{"compound": "HfZr3O8", "space_group": "P-4m2", "system": "-1.5% biaxial strain in the (001) plane", "method": "DFT (PBE)", "perpendicular strain ε⊥ along the (001) normal [%]": 0.698}
{"compound": "Li2PbNAs", "space_group": "P4/mmm", "system": "+1% biaxial strain in the (001) plane", "method": "DFT (PBE)", "perpendicular strain ε⊥ along the (001) normal [%]": -0.467}
{"compound": "In2AsP", "space_group": "P-4m2", "system": "-2.4% biaxial strain in the (001) plane", "method": "DFT (PBEsol)", "perpendicular strain ε⊥ along the (001) normal [%]": 2.620}
{"compound": "Na2TaNbO6", "space_group": "P4/mmm", "system": "-3% biaxial strain in the (001) plane", "method": "DFT (PBE)", "perpendicular strain ε⊥ along the (001) normal [%]": 1.090}
{"compound": "SrPbTi2O6", "space_group": "I-42m", "system": "+3% biaxial strain in the (001) plane", "method": "DFT (PBEsol)", "perpendicular strain ε⊥ along the (001) normal [%]": -2.022}
{"compound": "kesterite-type Cu2ZnSnSe4", "system": "-1.2% biaxial strain in the (001) plane", "method": "DFT (PBEsol)", "perpendicular strain ε⊥ along the (001) normal [%]": 1.544}
{"compound": "Fe7Co3Pd3Ni", "space_group": "P4mm", "system": "+2.4% biaxial strain in the (001) plane", "method": "DFT (PBE)", "perpendicular strain ε⊥ along the (001) normal [%]": -3.532}
{"compound": "Fe3Pt2Co3", "space_group": "P-4m2", "system": "-1% biaxial strain in the (001) plane", "method": "DFT (PBE)", "perpendicular strain ε⊥ along the (001) normal [%]": 1.216}
{"compound": "CdHgO2", "space_group": "P4/mmm", "system": "+3% biaxial strain in the (001) plane", "method": "DFT (PBE)", "perpendicular strain ε⊥ along the (001) normal [%]": -3.603}
{"compound": "Ti2CN", "space_group": "P4/mmm", "system": "+2% biaxial strain in the (001) plane", "method": "DFT (PBEsol)", "perpendicular strain ε⊥ along the (001) normal [%]": -0.786}
{"compound": "CaMnFeP2", "space_group": "I-4m2", "system": "+2% biaxial strain in the (001) plane", "method": "DFT (PBEsol)", "perpendicular strain ε⊥ along the (001) normal [%]": -1.712}
{"compound": "rutile SnO2", "space_group": "P42/mnm", "system": "-3% biaxial strain in the (001) plane", "method": "DFT (PBE)", "perpendicular strain ε⊥ along the (001) normal [%]": 2.288}
{"compound": "rutile TiO2", "space_group": "P42/mnm", "system": "-3% biaxial strain in the (001) plane", "method": "DFT (PBE)", "perpendicular strain ε⊥ along the (001) normal [%]": 2.175}
{"compound": "PbSnO2", "space_group": "P4mm", "system": "+2.4% biaxial strain in the (001) plane", "method": "rev-vdW-DF2", "perpendicular strain ε⊥ along the (001) normal [%]": -2.810}
{"compound": "NbP", "space_group": "I41md", "system": "-0.8% biaxial strain in the (001) plane", "method": "DFT (PBEsol)", "perpendicular strain ε⊥ along the (001) normal [%]": 0.845}
{"compound": "Fe2CoNi", "space_group": "P4/mmm", "system": "-1.5% biaxial strain in the (001) plane", "method": "DFT (PBE)", "perpendicular strain ε⊥ along the (001) normal [%]": 2.817}
{"compound": "Ba2ZrTiO6", "space_group": "P4mm", "system": "-2% biaxial strain in the (001) plane", "method": "DFT (PBE)", "perpendicular strain ε⊥ along the (001) normal [%]": 2.053}
{"compound": "Cd2SSe", "space_group": "P-4m2", "system": "-3% biaxial strain in the (001) plane", "method": "DFT (PBEsol)", "perpendicular strain ε⊥ along the (001) normal [%]": 4.274}
{"compound": "ThCr2Si2-type LaPd2As2", "system": "-1% biaxial strain in the (001) plane", "method": "DFT-LDA", "perpendicular strain ε⊥ along the (001) normal [%]": 1.266}
{"compound": "CsPbI3", "space_group": "P4/mbm", "system": "-3% biaxial strain in the (001) plane", "method": "DFT (PBEsol)", "perpendicular strain ε⊥ along the (001) normal [%]": 1.344}
{"compound": "LaRu2Cd2B", "space_group": "P4/mmm", "system": "+3% biaxial strain in the (001) plane", "method": "DFT (PBEsol)", "perpendicular strain ε⊥ along the (001) normal [%]": -2.623}
{"compound": "BaSrZr2O6", "space_group": "Pmm2", "system": "-0.75% biaxial strain in the (001) plane", "method": "r2SCAN meta-GGA", "perpendicular strain ε⊥ along the (001) normal [%]": 0.522}
{"compound": "Ni2AuSn", "space_group": "P4/mmm", "system": "+2.4% biaxial strain in the (001) plane", "method": "DFT (PBE)", "perpendicular strain ε⊥ along the (001) normal [%]": -3.840}
{"compound": "β-tin Si", "system": "+1% biaxial strain in the (001) plane", "method": "DFT (PBEsol)", "perpendicular strain ε⊥ along the (001) normal [%]": -1.129}
{"compound": "tetragonal Mo5Si3", "space_group": "I4/mcm", "system": "-0.5% biaxial strain in the (001) plane", "method": "DFT (PBE)", "perpendicular strain ε⊥ along the (001) normal [%]": 0.365}
{"compound": "SmRuSi", "space_group": "P4/nmm", "system": "+2.4% biaxial strain in the (001) plane", "method": "DFT (PBEsol)", "perpendicular strain ε⊥ along the (001) normal [%]": -1.990}
{"compound": "CuAu-ordered Ga2AsP", "space_group": "P-4m2", "system": "-1.5% biaxial strain in the (001) plane", "method": "DFT (PBEsol)", "perpendicular strain ε⊥ along the (001) normal [%]": 1.328}
{"compound": "MnFeNi6", "space_group": "P4/mmm", "system": "-1.2% biaxial strain in the (001) plane", "method": "DFT (PBE)", "perpendicular strain ε⊥ along the (001) normal [%]": 1.301}
{"compound": "RuFe2Pt", "space_group": "P4/mmm", "system": "-0.5% biaxial strain in the (001) plane", "method": "DFT (PBEsol)", "perpendicular strain ε⊥ along the (001) normal [%]": 0.573}
{"compound": "Ba2FeNbO6", "space_group": "P4/mmm", "system": "-1.5% biaxial strain in the (001) plane", "method": "DFT (PBE)", "perpendicular strain ε⊥ along the (001) normal [%]": 1.797}
{"compound": "epsilon-Ti2N", "space_group": "P42/mnm", "system": "-0.5% biaxial strain in the (001) plane", "method": "DFT (PBE)", "perpendicular strain ε⊥ along the (001) normal [%]": 0.245}
{"compound": "Be12Co", "space_group": "I4/mmm", "system": "-1.5% biaxial strain in the (001) plane", "method": "DFT (PBEsol)", "perpendicular strain ε⊥ along the (001) normal [%]": 0.282}